Computed values

| compound | space group | system | functional | remark | result |
|---|---|---|---|---|---|
| Mo4Nb2N3 | C2/m | - | PBE | - | density 8.857 g/cm³; mean distance to the nearest neighbour 2.096 Å; lattice constant a 5.223 Å; lattice constant b 8.973 Å; lattice constant c 4.894 Å; β of the conventional cell 90.88 ° |
| Al4N3As | P3m1 | - | PET-OMat-S (machine-learned potential) | - | volume 13.5 Å³/atom |
| TaV$_{2}$MoSe$_{6}$ | No. 146 | +1.5% (0001) biaxial strain | PBE | doubtful | strain normal to the (0001) plane -1.656 % |
| HfZrSe$_{4}$ | No. 65 | cell parameters taken from HfTiSe$_{4}$ | PBEsol | - | mean distance to the nearest neighbour 2.561 Å; mean distance from the Zr site to its 6 nearest neighbours 2.589 Å |
| In$_{3}$P$_{2}$As | No. 156 | - | HSE06@PBE | - | computed band gap 0.90 eV |
| Al$_{4}$PN$_{3}$ | No. 215 | - | r2SCAN | - | volume 12.6 Å³/atom |
| TiAl3-type NbGa$_{3}$ | - | under 10 GPa | PBE | - | lowest optical phonon at the zone centre (negative if imaginary) 85.07 cm⁻¹ |
| CaLa$_{2}$TiO$_{6}$ | No. 14 | - | PBE | - | energy of formation -3.24 eV/atom |